Simulation summary

clean monoclinic HfO2(-111) slab, surface O atom (bonded to 3 Hf, and to Zr of the adsorbate; 0.4 Å below the adsorbate-free surface's top heavy atom) beside intact adsorbed Zr(NMe2)4, coverage 0.76 per nm² by r2SCAN on r2SCAN+rVV10 geometries -> Bader charge of O (ground state) -1.38 e, Bader charge of O (with the core hole, counting its charge) -0.84 e
hexagonal La2O3 (P-3m1), Al on La's site next to F on O's site, charge +1, on the O site with 6 La at 2.73 Å by r2SCAN -> Bader charge of O (one atom 3.5 Å from the defect's centre) -1.37 e, Bader charge of O (mean over 2 atoms 3.6 Å from the defect's centre) -1.41 e, Bader charge of La (mean over 2 atoms 4.1 Å from the defect's centre) 2.10 e, Bader charge of La (one atom 4.3 Å from the defect's centre) 2.11 e, Bader charge of O (mean over 2 atoms 4.3 Å from the defect's centre) -1.37 e, Bader charge of La (mean over 2 atoms 5.0 Å from the defect's centre) 2.11 e